Simulation summary

With HSE06 at r²SCAN's lattice, we obtain for O at a substitutional site complexed with Sn at a substitutional site (O_C–Sn_C) in diamond (carbon) (q = 0, point group Cs) an average distance between the defect O atom and 2 neighboring C atoms of 1.388 Å.